{"formula": "V_O near the Al2O3/GaN(0001) interface", "case": "interface 2, GaN (000-1) (N face)/amorphous Al2O3, d = 1.1 Å into the Al2O3, site bonded to 3 Al atoms", "xc": "TASK", "remark": "one site in one model; shallow levels aren't counted; a nearby site is lower; a lower state of another sort isn't counted; the defect moves or rebonds away from this site; a lower structure may be missing", "equilibrium charge state with EF = E_VBM of GaN [e]": 2, "stable defect charge state at EF = EC of GaN [e]": 0.00}